| Crystal | Space group | System | Method | Result |
|---|---|---|---|---|
| Fe4Pt4Ni5 | I4/m | - | PBEsol+DMFT | maximum PM-phase persistent d-shell moment 2.683 μ_B; largest equal-time local magnetic moment of any d shell 2.873 μ_B |
| Y6MnAs2 | P31m | point defect P_As, 1 of 6 replaced | PBEsol+DMFT | maximum PM-phase persistent d-shell moment 0.880 μ_B; largest equal-time local magnetic moment of any d shell 2.360 μ_B |
| ZrMnPt2 | I4/mmm | point defect Vac_Zr^{0}, 32 atoms per supercell | PBEsol+DMFT | maximum PM-phase persistent d-shell moment 3.923 μ_B; largest equal-time local magnetic moment of any d shell 4.017 μ_B |
| ScCoP | Pnma | - | PBEsol+DMFT | maximum PM-phase persistent d-shell moment 0.215 μ_B; largest equal-time local magnetic moment of any d shell 1.397 μ_B |
| Mn2CoAl | F-43m | - | PBEsol+DMFT | maximum PM-phase persistent d-shell moment 3.170 μ_B; largest equal-time local magnetic moment of any d shell 3.424 μ_B |
| BaCaRh2Ge2 | P4mm | point defect Si_Ge (site 2 of 2), 1 of 8 replaced | PBEsol+DMFT | maximum PM-phase persistent d-shell moment 0.013 μ_B; largest equal-time local magnetic moment of any d shell 1.159 μ_B |
| Ti3Cr2C2N3 | R-3m | point defect Vac_N^{0} (next to 6 Ti), 40 atoms per supercell | PBEsol+DMFT | maximum PM-phase persistent d-shell moment 2.015 μ_B; largest equal-time local magnetic moment of any d shell 2.591 μ_B |
| cobalt distannide (CoSn2) | I4/mcm | point defect Sb_Sn, 25% Sb-doped | PBEsol+DMFT | maximum PM-phase persistent d-shell moment 0.176 μ_B; largest equal-time local magnetic moment of any d shell 1.380 μ_B |
| CsMnAs | P4/nmm | point defect Sb_Mn, 1 of 8 replaced | PBEsol+DMFT | maximum PM-phase persistent d-shell moment 3.619 μ_B; largest equal-time local magnetic moment of any d shell 3.763 μ_B |
| In15NiSe16 | P3m1 | - | PBEsol+DMFT | maximum PM-phase persistent d-shell moment 0.721 μ_B; largest equal-time local magnetic moment of any d shell 1.057 μ_B |
| HfMnAu4 | P4/mmm | - | PBEsol+DMFT | maximum PM-phase persistent d-shell moment 3.905 μ_B; largest equal-time local magnetic moment of any d shell 3.991 μ_B |
| Ti6CoS2 | P31m | point defect Vac_Ti^{0} (12-fold site), 27 atoms per supercell | PBEsol+DMFT | maximum PM-phase persistent d-shell moment 0.189 μ_B; largest equal-time local magnetic moment of any d shell 1.647 μ_B |
| Fe3As | P6_3/mmc | - | PBEsol+DMFT | maximum PM-phase persistent d-shell moment 1.379 μ_B; largest equal-time local magnetic moment of any d shell 2.136 μ_B; effective mass enhancement 3.508 |
| Fe2CoPt2Ni(1 1 0) slab | P4mm | film thickness 5.6 Å | PBEsol+DMFT | maximum PM-phase persistent d-shell moment 2.921 μ_B; largest equal-time local magnetic moment of any d shell 3.040 μ_B |
| BaTiN2 | P4/nmm | substitutional vanadium on the titanium site, 1 of 8 replaced | PBEsol+DMFT | maximum PM-phase persistent d-shell moment 0.732 μ_B; largest equal-time local magnetic moment of any d shell 1.705 μ_B |
| La2CoPtO6 | P2_1/c | point defect Bi_Co, 1 of 4 replaced | PBEsol+DMFT | maximum PM-phase persistent d-shell moment 2.813 μ_B; largest equal-time local magnetic moment of any d shell 2.855 μ_B |